InGaZnO4 in a low-density amorphous state at 4.75 g/cm³, In atom (with a share of the trapped electrons; neighbours O at 2.11, 2.16, 2.37 and 2.44 Å; nearest metal Zn at 2.63 Å; 4.04 Å from the defect) at an O vacancy holding one H (charge -1; as H on metal; the missing O was bonded to 1 In and 3 Zn; nearest metals Zn at 1.7 Å, In at 2.0 Å, Zn at 2.3 Å, Zn at 3.1 Å and Zn at 3.2 Å) by LAK on r2SCAN geometries (remark: such values missed their lab check, which had only other elements; a learned potential made the glass; it may ionize in a larger cell; metals trap two of the electrons, and in HSE06 such forms are almost never as stable as charge +1) → ¹¹⁵In C_Q -350 MHz, EFG tensor asymmetry 0.49